Calculated properties

Calculations on W₂CSi in Pmn2₁ with DFT-r2SCAN yield a density of states within about 0.2 eV of the Fermi level of 0.445 states/eV per atom.
With DFT-PBEsol, we obtain for ScRbO₂ in P6₃/mmc (P = 1.5 GPa) a theoretical band gap of 3.42 eV.
Calculations on chromium monogermanide (CrGe) in P2₁3 ((001) in-plane biaxial strain of +1.5%, no out-of-plane cell relaxation) with DFT-PBEsol yield a magnetic moment of 0.42 μB per atom.
Calculations on LiIr₃ in P4/mmm with SevenNet-l3i5 (machine-learned potential) yield a formation energy of 0.02 eV per atom.
With DFT-PBEsol, we obtain for ScPdNi4 in F-43m (-3% uniaxial strain along [110]) (remark: without LO-TO splitting) a highest zone-center phonon of 394 cm⁻¹.
With r2SCAN+rVV10, we obtain for Sn₂HfSSe₅ in P3m1 a hole mass (harmonic mean over directions) of 0.298 m_e.
With BLYP, we obtain for B2 PdLu a density of states within about 0.2 eV of the Fermi level of 0.587 states/eV per atom and a mean Fermi velocity of 7.545 10⁵ m/s.
With DFT-r2SCAN, we obtain for GaMo in Cmcm a density of 9.160 g/cm³, a mean distance to the nearest neighbour of 2.583 Å, a lattice constant a of 2.733 Å, a lattice constant b of 10.04 Å, a lattice constant c of 4.378 Å and a mean distance from the Mo site to its 11 nearest neighbours of 2.798 Å.